Calculated properties

CdS (P6_3mc) (-0.5% biaxial strain in the (10-10) plane) was studied in GGA-PBE, where its electron effective mass m* equals 0.12 mₑ. Measurements on unstrained CdS (wurtzite, P63mc) find an electron mass of 0.208 m_e.

Within r²SCAN, Zr3Ge3N8 (C2) (-1% biaxial strain in the (100) plane) is found to have an electron effective mass m* of 0.72 mₑ.

Zr2GeSiO8 (I-4) (-2.4% uniaxial strain along [001]) was studied in GGA-PBEsol, where its electron effective mass m* equals 1.71 mₑ.

Within GGA-PBEsol, Zr2N2O (P1) (-1.5% uniaxial strain along [001]) is found to have an electron effective mass m* of 0.90 mₑ.

Within GGA-PBEsol, GeSi2N4 (Pm) is found to have an electron effective mass m* of 0.40 mₑ.

Be2YN2Cl (P-6m2) was studied in GGA-PBE, where its electron effective mass m* equals 1.06 mₑ.

InNbO4 (P2/c) (+5.4% shear strain between [001] and [010]) was studied in GGA-PBE (remark: doubtful), where its electron effective mass m* equals 1.13 mₑ.

Within SCAN, Cd3HgZn2Te6 (P3m1) (at 4.5 GPa) is found to have an electron effective mass m* of 0.07 mₑ.

Within GGA-PBEsol, 6H-SiC (P63mc) (+2% biaxial strain in the (0001) plane) (remark: doubtful: the result may have an error that comes from the set-up or the analysis) is found to have an electron effective mass m* of 0.45 mₑ. Experiment gives unstrained SiC (6H, P63mc) an electron mass of 0.69 m_e.

pyrophanite (MnTiO3) (R-3) was studied in PBEsol+U (remark: doubtful), where its electron effective mass m* equals 3.01 mₑ.

matlockite-type SrFBr (P4/nmm) (+3.6% shear strain between [001] and [110]) was studied in DFT-LDA, where its electron effective mass m* equals 0.50 mₑ.

orthorhombic NaH2N (+1.5% uniaxial strain along [001]) was studied in GGA-PBEsol, where its electron effective mass m* equals 0.43 mₑ.

Within GGA-PBE, Sn2GeSi3N8 (C2) is found to have an electron effective mass m* of 0.27 mₑ.

Within PBE+D3(BJ), ScBi2SbTe6 (R3m) (+2.4% biaxial strain in the (0001) plane) is found to have an electron effective mass m* of 0.31 mₑ.

anti-Ruddlesden–Popper Ba4As2O (I4/mmm) was studied in PBEsol+D3, where its electron effective mass m* equals 0.20 mₑ.

Ge3Si3N8 (C2) (on the lattice of Zr3Si3N8) was studied in r²SCAN, where its electron effective mass m* equals 0.25 mₑ.

gamma-Si3N4 (Fd-3m) was studied in GGA-PBEsol, where its electron effective mass m* equals 0.38 mₑ. As measured, Si3N4 (amorphous) has an electron mass of 0.5 m_e (film, approximate value).

In3Ga2P5 (I-4m2) (+2.4% uniaxial strain along [100]) was studied in DFT-LDA, where its electron effective mass m* equals 0.07 mₑ.

Within PBEsol+D3(BJ), In2GaAlO6 (P-6m2) (+1.6% uniaxial strain along [0001], other dimensions held) is found to have an electron effective mass m* of 0.20 mₑ.

Li3PS4 (I-42m) (-1% uniaxial strain along [110]) was studied in RPBE+D3 (remark: doubtful), where its electron effective mass m* equals 1.18 mₑ.

Within GGA-PBE, InGaAlP3 (P3m1) is found to have an electron effective mass m* of 0.11 mₑ.

Within GGA-PBE, KLaTi2O6 (Fm-3m) (on the lattice of KLaHf2O6) (remark: doubtful) is found to have an electron effective mass m* of 0.67 mₑ.

Within PBE+D3(BJ), Li2HOCl (Pnma) is found to have an electron effective mass m* of 0.57 mₑ.

Within GGA-PBE, In4PbI6 (Pbam) is found to have an electron effective mass m* of 0.36 mₑ.